- CuAgBr6 [R-3]: DFT (LDA) lowest ω_opt(Γ) (< 0 if imaginary) 33.13 cm-1